Calculated properties

1. CaIrAl in Pbcm, No. 57: r²SCAN 3d-projected local density of states at the Fermi level per eV per calcium atom 0.20, 5d-projected local density of states at the Fermi level per eV per iridium atom 0.35, 3p-projected local density of states at the Fermi level per eV per aluminum atom 0.38
2. Ba2CoNbO6 in I4/mmm: r2SCAN+U volume per atom 13.3 Å^3/atom
3. HfCo4Al in F-43m: r2SCAN + spin-orbit coupling Hf orbital moment for magnetization along the a axis -0.021 Bohr magnetons, Co orbital moment for magnetization along the a axis 0.078 Bohr magnetons
4. C6H4CuN6O2 in P2_1/m, No. 11: r2SCAN+rVV10 density of states effective mass for electrons 16 mₑ, conduction-band effective DOS at 300 K 1.6e+21 per cm³, spacing of the two lowest conduction bands in the spin channel of the CBM 0.01 eV, valence-band hole effective mass 7.6 mₑ, in-plane hole effective mass 5.2 mₑ, density-of-states mass m_d* for holes 6.5 mₑ
5. Ho4NiB14 in P4/mnc, No. 128: r²SCAN DOS at the Fermi level 0.12 per eV per atom
6. Ir2HfAl in I4/mmm, No. 139: r²SCAN ⟨V_Bader⟩(Ir) 22.5 Å3, ⟨V_Bader⟩(Hf) 11.3 Å3, ⟨V_Bader⟩(Al) 5.9 Å3
7. NH4LuCl4 in C2/c, No. 15: r2SCAN+rVV10 hole mass 2° off [10−1] 1.8 mₑ, b-axis hole mass m_h,b 5.4 mₑ, hole effective mass at 21° from the c* axis 14 mₑ
8. Mg4Pd15Sb in P4/mmm, No. 123: r²SCAN optical reflectivity R at 450 nm 61 %, optical reflectivity R at 550 nm 60 %, optical reflectivity R at 633 nm 61 %, optical reflectivity R at 650 nm 61 %
9. LiTlBaBr4 in P2_1/m, No. 11: r2SCAN+rVV10 theoretical direct gap E_g,dir with spin-orbit coupling included 4.07 eV
10. CrO(SeO4) in P-1, No. 2: r²SCAN VB1–VB2 splitting in the spin channel of the VBM 0.05 eV
11. Ba2Au4Sn3Bi in P-4m2, No. 115: r²SCAN DOS at the Fermi level 0.45 per eV per atom
12. AlTiNbO6 in P4_2nm, No. 102: r²SCAN ab-plane effective electron mass 2.7 mₑ, electron effective mass m_e* along the c direction 0.91 mₑ